Computed values

Task: estimate the PBEsol on HSE06 geometries result for substitutional Ga complexed with substitutional Al in Si (silicon) (charge -1, spin 1/2, about C3v symmetry, nucleus: Ga with 3 Si at 2.37 Å and 1 Al at 2.60 Å, part of the defect and with the most spin) (remark: the isotropic part lacks core polarization).
Answer: Fermi contact term for ⁶⁹Ga 23.4 MHz and Ga-69 dipolar hyperfine constant A_dip (A∥ = A_iso + 2A_dip) 69.1 MHz

Q: What does HSE06 + Boltzmann transport with a constant relaxation time give for HfB12 (hafnium dodecaboride) (No. 225) (relaxed using the r2SCAN functional) (remark: the same calculation in r2SCAN missed its lab check on Hall coefficients for a constant mean free path)?
A: The ordinary low-field Hall coefficient R_H at 295 K (negative for electrons) is -2.42 ×10⁻¹⁰ m³/C.

Task: estimate the HISS result for an O-O dimer formed by self-trapped holes (peroxide, defect charge +2) in an amorphous oxide with cation ratio In:Ga:Zn = 4:2:3 (on atoms near (within a few Å of) an O site of the highest valence state, which started with In bonds of 2.10, 2.11 and 2.17 Å and one Zn bond of 2.34 Å) (remark: a learned potential made the glass; not checked against measurements, and a related check on crystals missed; a single hole may be bound too weakly; one site in one model).
Answer: effective correlation energy U_eff -0.43 eV

Task: estimate the DFT (r2SCAN) result for an additional C atom in a-Ru50Ta50 (in one cell, at the most stable site, with nearby atoms Ru 2.17, Ta 2.17, Ru 2.18, Ta 2.20, Ta 2.28, Ta 2.31, Ta 2.37 Å away) (remark: a learned potential made the glass).
Answer: Bader effective charge of C -1.56 e, approximate partial volume of C 3.9 Å^3 and maximum host-atom displacement d_max (found for tantalum) 0.13 angstrom

Task: estimate the RPBE//PBE0-D3(BJ) result for the gas-phase reaction Al(CH2CHCH2)(N(CH3)2)2 → AlH(CH2CHCH2)(N(CH3)2) + CH3NCH2 (remark: not checked against measurements).
Answer: reaction enthalpy at 298 K 121.6 kJ mol⁻¹

Task: estimate the RPBE//r2SCAN+rVV10 result for the reaction Mo(cht)(CO)3 → C10H7MoO3* + H* (by C-H scission, with the H going to the surface's N; Mo(cht)(CO)3 = tricarbonyl(cycloheptatriene)molybdenum) on bare TiN(100) slab (slab cell with a surface area of 1.16 nm²) (remark: not checked against measurements).
Answer: ΔE_r for forming the adsorbed products from the non-interacting reactants, with the surface annealed 1.94 eV

Q: What does DFT (r2SCAN) give for chlorine incorporated on the molybdenum sublattice at the [1-10]-axis (112) symmetric tilt grain boundary of C11b-phase MoSi2 (GB solute coverage = 1.22 atoms nm⁻²) (remark: not checked against measurements)?
A: The segregation energy from the same sort of site in bulk MoSi2 (negative if bound) at the most stable site is -2.13 eV.

Q: What does r2SCAN + T-matrix and Boltzmann transport give for substitutional As on the Ga site in α-gallium oxide (defect charge q = 0, n_def = 1 × 10^20 cm^-3, T = 300 K, RTA solution) (remark: this method missed its lab check; may not be converged in the phonon mesh)?
A: The cut-off frequency below which phonon modes account for 50% of the lattice heat conduction is 2.5 THz and the phonon MFP at 50% thermal conductivity accumulation is 58 nm.

Task: estimate the rev-vdW-DF2 result for the reaction HCN* → CN* + H* on W(110) (remark: this method missed its lab check).
Answer: transition-state energy relative to the adsorbed reactant 1.19 eV and apparent activation barrier, referenced to the gas-phase reactant -2.43 eV

Q: What does CCSD(T)//ωB97X-D3(BJ) give for InI⁺ formation from gas-phase InOI (e⁻ + InOI → InI⁺ + O + 2e⁻) (remark: not checked against measurements)?
A: The minimum energy thermochemically required for the reaction at 0 K is 11.18 eV.

Task: estimate the PBE0-D3(BJ)/SMD//B3LYP-D4 with 12 explicit outer waters result for the formation of [Ge(C6H4O2)(OH)2(H2O)] and H2O from [Ge(OH)4] and C6H6O2 in aqueous solution (ligand, in any protonation state: catecholate) (remark: not checked against measurements, and ωB97M-V/SMD's mean absolute error on binding constants is 1.8 log units).
Answer: decadic logarithm of K_eq at 25 °C 0.4

Task: estimate the HSE06 (relaxed in HSE06) result for hydrogen interstitial (H_i) in amorphous In-Zn oxide with In:Zn = 1:1 (Δμ = 0 relative to ½H2, E_F = CBM, sample 7 with 162 atoms) (remark: a learned potential made the glass; not checked against measurements; includes a lasting rearrangement of the glass).
Answer: lowest formation energy over all sites for a hydroxyl next to two trapped electrons at charge -1 0.44 eV

Task: estimate the harmonic transition-state theory on optB88-vdW//rev-vdW-DF2 result for Si3H8* → SiH3SiH2* + SiH3* on Co/Si-terminated CoSi(100) (remark: the same calculation in rev-vdW-DF2 missed its lab check on barriers; it probably has a faster way to split).
Answer: log10 of the reverse reaction rate per site in s⁻¹ at unit coverages and 300 °C 8.3 and log10 of the reaction probability per gas-surface collision at 300 °C 0.0

Task: estimate the r2SCAN on HSE06 geometries result for a Ga vacancy complexed with substitutional Al on the Ga site in GaN (gallium nitride) (charge -2, spin 1/2, about C1 symmetry, nucleus: Ga with 4 N at 1.92 to 1.97 Å, 1.92 Å from the atom with the most spin) (remark: the isotropic part lacks core polarization; in a test radical the isotropic part was over 25% off the all-electron value).
Answer: Fermi contact term for ⁶⁹Ga -102 MHz and Ga-69 dipolar hyperfine constant A_dip (A∥ = A_iso + 2A_dip) 1.13 MHz

Q: What does ωB97M-V//ωB97X-D3(BJ) give for gaseous ZnCl2(C2H4) (name: dichloro(ethylene)zinc)?
A: The weight of C-centered 2p orbitals in the relaxed anion's excess-electron orbital is 83 %, the weight of Zn-centered 4s orbitals in the relaxed anion's excess-electron orbital is 5 %, the weight of the relaxed anion's excess-electron orbital outside the span of the occupied free-atom shells is 5 % and the root-mean-square radius of the excess electron's orbital at the optimized anion geometry is 1.9 angstrom.

Q: What does HSE06-D3(BJ)//r2SCAN+rVV10 give for the reaction SiH2* → SiH* + H* (decomposition of an adsorbed fragment; the group's H moves to a surface Ge atom that is two bonds from its site) bridging the two atoms of one dimer (Ge and Sn) on clean Ge(001)-(2×1) apart from the reaction site (lateral cell area of 2.56 nm²) (remark: not checked against measurements; the surface rearranged as it relaxed)?
A: The reaction energy (ΔE_rxn) is 0.53 eV.

Task: estimate the HSE06 ΔSCF on r2SCAN+rVV10 geometries result for a C atom (in a molecule with no bond to the surface; bonded to 2 H, N and C; one of 2 alike) of intact adsorbed SiMe3(NEt2) on amorphous SiO2 bearing 4.1 OH groups per square nanometer (surface coverage 0.69 nm⁻²) (remark: not checked against measurements; one small patch, and a learned potential made the glass; the surface is metastable, as it has a lower form; at best metastable, as a reacted form is lower).
Answer: core-level C 1s binding-energy shift (relative to C bonded to 2 H, N and C in gaseous SiMe3(NEt2)) 0.40 eV

Task: estimate the DFT (r2SCAN) result for an In atom (with a share of the trapped electrons; neighbours O at 2.09, 2.31, 2.35 and 2.45 Å; nearest metal Ga at 2.82 Å; 1.87 Å from the defect) at an O vacancy (charge 0; the missing O was bonded to 1 In and 2 Ga; nearest metals Ga at 1.7 Å, In at 1.9 Å, Ga at 2.4 Å, In at 3.3 Å and Ga at 3.4 Å) in amorphous InGaZnO4 quenched at 3 K/ps (remark: such values missed their lab check, which had only other elements; a learned potential made the glass).
Answer: C_Q (e²qQ/h) of ¹¹⁵In -323 MHz and EFG asymmetry parameter η 0.59

Task: estimate the DFT (r2SCAN) result for an In atom (bonded to 5 O; 3.25 Å from the defect) at interstitial H (charge -1; as a hydroxyl; nearest metals Ga at 2.3 Å, In at 2.7 Å, Ga at 2.9 Å, In at 2.9 Å and Ga at 2.9 Å) in amorphous indium gallium zinc oxide with an atomic ratio of In:Ga:Zn = 2:2:1 (remark: not checked against measurements; a learned potential made the glass; metals trap two of the electrons, and in HSE06 such forms are almost never as stable as charge +1; without the cell's charged background, about 0.2 eV higher per unit of positive charge; with the core hole its sign may differ).
Answer: initial-state ΔBE(In 1s) vs. the In mean in the defect-free film 0.12 eV and defect-induced initial-state shift in the In 1s binding energy of the same atom -0.04 eV

Task: estimate the hybrid DFT (HSE06) result for La on B's site in h-BN (P63/mmc) (remark: this charge state isn't settled).
Answer: r_min(La–N), charge state q = -2 2.31 angstrom and La off-site displacement, q = -2 1.27 angstrom

Q: What does CCSD(T)//PBE0-D3(BJ) give for the gas-phase reaction SnH3(NH2) → SnH2 + NH3 (remark: not checked against measurements)?
A: The single-step enthalpy barrier at 298 K is 204.4 kJ mol⁻¹.

Task: estimate the DFT (r2SCAN) result for a Ga atom (bonded to 4 O; 3.69 Å from the defect) at an O vacancy (charge +2; the missing O was bonded to 1 In, 1 Ga and 2 Zn; nearest metals Zn at 2.4 Å, In at 2.4 Å, Zn at 2.6 Å, Ga at 2.8 Å and Ga at 3.6 Å) in amorphous In-Ga-Zn oxide (In:Ga:Zn = 1:1:2) (remark: such values missed their lab check; a learned potential made the glass; includes a lasting rearrangement of the glass).
Answer: ⁷¹Ga QCC (C_Q) -21.2 MHz and EFG asymmetry parameter η 0.77

Task: estimate the scalar-relativistic PBE0 result for a neutral Pt atom interacting with a second neutral Pt atom in vacuum (pair energy minus the sum of the isolated-atom energies, lowest state found) (remark: not checked against measurements).
Answer: interaction energy at a separation of 1 Å 328.2 eV and interaction energy at a separation of 1.1 Å 202.6 eV

Task: estimate the r2SCAN + spin-orbit coupling + Boltzmann transport with a constant mean free path result for Y5Al3C4 (No. 127) (relaxed using the r2SCAN functional) (remark: the same calculation in r2SCAN missed its lab check).
Answer: weak-field ordinary Hall coefficient at 295 K with the magnetic field along the a axis -5.19 ×10⁻¹⁰ m³/C, 295 K low-field ordinary Hall coefficient (B along c, electrons negative, holes positive) -12.6 ×10⁻¹⁰ m³/C and directional mean of the ordinary Hall coefficient for ω_cτ ≪ 1 at 295 K (R_H < 0 for electrons) -7.66 ×10⁻¹⁰ m³/C